LAK + Landauer transport run on N at the Σ11 (113)[1-10] STGB of Rh (fcc), interstitial solute, 8.35×10¹⁴ atoms/cm² (remark: the same calculation in r2SCAN missed its lab check on pure metals' clean boundaries; may not be converged) finished: specific resistance added to the clean boundary's = 0.328 fΩ m², specific resistance = 0.514 fΩ m², mean electron reflection probability = 55.0 %, Landauer conductance per area = 1.071 ×10¹⁵ S/m²
LAK + Landauer transport run on P at the Σ3 (111)[1-10] symmetric tilt grain boundary (coherent twin) in fcc Ir, substituting for Ir, 5.21 solute atoms per nm² (remark: the same calculation in r2SCAN missed its lab check on pure metals' clean boundaries; may not be converged) finished: specific resistance added to the clean boundary's = 0.511 fΩ m², specific resistance = 0.610 fΩ m², mean electron reflection probability = 53.2 %, Landauer conductance per area = 0.8711 ×10¹⁵ S/m²
LAK + Landauer transport run on Sn at the (10-12)[1-210] symmetric tilt grain boundary in hcp Ru, sitting substitutionally on Ru positions, solute excess counted as 1.46 solute atoms per nm² (remark: the same calculation in r2SCAN missed its lab check on pure metals' clean boundaries; may not be converged) finished: specific resistance added to the clean boundary's = 0.061 fΩ m², specific resistance = 0.611 fΩ m², mean electron reflection probability = 51.6 %, Landauer conductance per area = 0.8451 ×10¹⁵ S/m²
PBEsol + Landauer transport run on C interstitial at the asymmetric Σ23 (5 -14 3)/(-5 -13 6) grain boundary in bcc Mo (40.5° misorientation), number 69 of 82 candidate sites, most stable first, ranked by a machine-learned force field, solute areal density 0.66 nm⁻² (remark: the same calculation in r2SCAN missed its lab check on pure metals' clean boundaries) finished: specific resistance added to the clean boundary's = 0.032 fΩ m², specific resistance = 0.923 fΩ m², mean electron reflection probability (incident from the (5 -14 3) grain) = 54.0 %, mean electron reflection probability (incident from the (-5 -13 6) grain) = 53.4 %, Landauer conductance per area = 0.5816 ×10¹⁵ S/m²
r2SCAN + Landauer transport run on Ni impurity at the fcc Cu Σ9 (221)[1-10] symmetric tilt GB, sitting substitutionally on Cu positions, solute excess counted as 1.3 solute atoms per nm² (remark: this method missed its lab check on pure metals' clean boundaries; the solute hardly binds there; the solute's site lies off the boundary plane; may not be converged) finished: specific resistance added to the clean boundary's = 0.018 fΩ m², specific resistance = 0.267 fΩ m², mean electron reflection probability = 23.3 %, Landauer conductance per area = 0.8732 ×10¹⁵ S/m²
LAK + Landauer transport run on C at an interstitial site of the asymmetric 104° (2 -3 5)/(-1 0 -1) grain boundary in NiSi with the MnP structure, number 133 of 147 candidate sites, most stable first, ranked by a machine-learned force field, solute areal density 0.79 nm⁻² (remark: the same calculation in r2SCAN missed its lab check on pure metals' clean boundaries; may depend on the cell's size; may not be converged) finished: specific resistance added to the clean boundary's = 0.27 fΩ m², specific resistance = 2.28 fΩ m², mean electron reflection probability (incident from the (2 -3 5) grain) = 56.1 %, mean electron reflection probability (incident from the (-1 0 -1) grain) = 59.1 %, Landauer conductance per area = 0.2522 ×10¹⁵ S/m²
LDA + Landauer transport run on substitutional Co on the Ni site at the Σ5(310)[001] symmetric tilt grain boundary of CsCl-type NiAl, segregant areal density 1.29 nm^-2 (remark: the same calculation in r2SCAN missed its lab check on pure metals' clean boundaries; the solute hardly binds there; the solute's site lies off the boundary plane; what a magnetic solute adds depends strongly on the functional; the functionals differ on the solute's moment; may not be converged; its magnetic state is unsure) finished: specific resistance added to the clean boundary's = 0.053 fΩ m², specific resistance = 0.602 fΩ m², mean electron reflection probability = 37.8 %, Landauer conductance per area = 0.6276 ×10¹⁵ S/m²
PBEsol + Landauer transport run on substitutional Mg on the Al site at the Σ5(310)[001] symmetric tilt grain boundary of CsCl-type RuAl, segregant areal density 1.18 nm^-2 (remark: the same calculation in r2SCAN missed its lab check on pure metals' clean boundaries; may not be converged) finished: specific resistance added to the clean boundary's = 0.030 fΩ m², specific resistance = 2.28 fΩ m², mean electron reflection probability = 74.9 %, Landauer conductance per area = 0.3289 ×10¹⁵ S/m²
r2SCAN + Landauer transport run on θ-CuAl2 (101)[010] STGB containing Ru substituted for Cu, segregant areal density 1.08 nm^-2 (remark: this method missed its lab check on pure metals' clean boundaries; a lower structure of the clean boundary exists; may not be converged) finished: specific resistance added to the clean boundary's = 0.095 fΩ m², specific resistance = 0.764 fΩ m², mean electron reflection probability = 42.7 %, Landauer conductance per area = 0.5593 ×10¹⁵ S/m²
r2SCAN + Landauer transport run on L12 Al3Sc Σ5 (210)[001] STGB containing Ta substituted for Al, segregant areal density 0.89 nm^-2 (remark: this method missed its lab check on pure metals' clean boundaries; may not be converged) finished: specific resistance added to the clean boundary's = 0.59 fΩ m², specific resistance = 2.13 fΩ m², mean electron reflection probability = 55.1 %, Landauer conductance per area = 0.2586 ×10¹⁵ S/m²